First-principles data

Cs3Bi [Fm-3m] was studied in r2SCAN shifted to the HSE06 gap+SOC, where its α_direct at λ = 589 nm equals 35 per μm and its ideal solar conversion efficiency of a 0.5 micron thick PV cell without phonon-assisted absorption equals 13.1 %.
Lu3Au3Sb4 [I-43d] was studied in r2SCAN shifted to the HSE06 gap, where its α_direct at λ = 589 nm equals 68 per μm and its ideal solar conversion efficiency of a 0.5 micron thick PV cell without phonon-assisted absorption equals 23.6 %.
Within r2SCAN+rVV10 shifted to the HSE06 gap, rubidium germanium triiodide (RbGeI₃) [Pm-3m, cubic] is found to have an α_direct at λ = 589 nm of 31 per μm and an ideal solar conversion efficiency of a 0.5 micron thick PV cell without phonon-assisted absorption of 19.3 %.
Within r2SCAN+rVV10 shifted to the HSE06 gap, K₂CuAsBr₆ [Fm-3m, cubic] is found to have an α_direct at λ = 589 nm of 0.00 per μm and an ideal solar conversion efficiency of a 0.5 micron thick PV cell without phonon-assisted absorption of 4.7 %.